DFT results

Ir(111) under 3% of biaxial tension by r²SCAN+rVV10 (remark: the program warned about an electronic state) => mean d-band energy of surface-layer Ir relative to the Fermi energy -2.11 eV